Formula & Case & Theory & Remark & Elastic modulus C44 [GPa] & Elastic modulus C55 [GPa] & Elastic modulus C66 [GPa] \\
\hline
polar orthorhombic (Pca21) Hf0.5Zr0.5O2 & (011) film at +3% biaxial strain, one quasi-random Hf16Zr16O64 cell, single domain, axis 1 the long one and 3 along the polarization as counted from fluorite & r2SCAN+rVV10 & not checked against measurements & 86 & 58 & 107 \\
polar Pca2₁ phase of Hf₀.₅Zr₀.₅O₂ with 6.25 cat.% Al and compensating vacancies on 1.56% of O sites & single-domain (001) epitaxial film at -2% in-plane biaxial strain, single Hf₁₅Zr₁₅Al₂O₆₃ SQS, 1 ∥ long axis, 3 ∥ polarization defined relative to the fluorite phase & DFT (PBEsol) & not checked against measurements & 71 & 75 & 119 \\
polar Pca2₁ phase of ZrO₂ with 6.25 cat.% Sc and compensating vacancies on 1.56% of O sites & single-domain (111) epitaxial film at +1% in-plane biaxial strain, single Zr₃₀Sc₂O₆₃ SQS, 1 ∥ long axis, 3 ∥ polarization defined relative to the fluorite phase & r2SCAN+rVV10 & not checked against measurements & 78 & 73 & 107 \\
Hf₀.₅Zr₀.₅O₂ in the polar orthorhombic Pca2_1 structure with La replacing 6.25% of the cations and O vacancies on 1.56% (compensating) and 3.12% (uncompensated) of the O sites & cell and ions relaxed to zero stress, single Hf₁₅Zr₁₅La₂O₆₁ SQS cell, single-domain state, 1 along the long axis, 3 along P measured from the fluorite phase & r2SCAN+rVV10 & not checked against measurements & 88 & 81 & 112 \\
ZrO₂ (polar orthorhombic, No. 29) doped with Ga and Nb on 6.25% and 6.25% of the cation sites respectively & cell and ions relaxed to zero stress, single Zr₂₈Ga₂Nb₂O₆₄ SQS cell, single-domain state, 1 along the long axis, 3 along P measured from the fluorite phase & DFT-LDA & not checked against measurements & 78 & 82 & 116 \\
polar orthorhombic (Pca21) Hf0.75Zr0.25O2 with La on 6.25% of the cation sites and compensating vacancies on 1.56% of the O sites & stress-free, one quasi-random Hf23Zr7La2O63 cell, single domain, axis 1 the long one and 3 along the polarization as counted from fluorite & hybrid DFT (HSE06) & not checked against measurements & 90 & 75 & 112 \\
polar orthorhombic (Pca21) ZrO2 & (001) film at 0% biaxial strain, single domain, axis 1 the long one and 3 along the polarization as counted from fluorite & DFT (r2SCAN) & not checked against measurements & 86 & 84 & 122 \\
polar Pca2₁ phase of ZrO₂ with 3.12 cat.% Zn and compensating vacancies on 1.56% of O sites & cell and ions relaxed to zero stress, single Zr₃₁ZnO₆₃ SQS cell, single-domain state, 1 along the long axis, 3 along P measured from the fluorite phase & hybrid DFT (HSE06) & not checked against measurements & 82 & 73 & 110 \\
polar orthorhombic (Pca21) HfO2 with Ca on 6.25% of the cation sites and compensating vacancies on 3.12% of the O sites & (111) film at 0% biaxial strain, one quasi-random Hf30Ca2O62 cell, single domain, axis 1 the long one and 3 along the polarization as counted from fluorite & DFT (r2SCAN) & not checked against measurements & 88 & 77 & 111 \\
polar Pca2₁ phase of Hf₀.₂₅Zr₀.₇₅O₂ with 3.12 cat.% Sr and compensating vacancies on 1.56% of O sites & cell and ions relaxed to zero stress, single Zr₂₄Hf₇SrO₆₃ SQS cell, single-domain state, 1 along the long axis, 3 along P measured from the fluorite phase & hybrid DFT (HSE06) & not checked against measurements & 87 & 76 & 112 \\
polar Pca2₁ phase of ZrO₂ with 6.25 cat.% Er and compensating vacancies on 1.56% of O sites & single-domain (001) epitaxial film at +2% in-plane biaxial strain, single Zr₃₀Er₂O₆₃ SQS, 1 ∥ long axis, 3 ∥ polarization defined relative to the fluorite phase & DFT (PBEsol) & not checked against measurements & 72 & 57 & 86 \\
polar orthorhombic (Pca21) Hf0.5Zr0.5O2 with Gd on 6.25% of the cation sites and Ta on 6.25% of the cation sites & stress-free, one quasi-random Hf14Zr14Gd2Ta2O64 cell, single domain, axis 1 the long one and 3 along the polarization as counted from fluorite & DFT (PBEsol) & not checked against measurements & 83 & 84 & 122 \\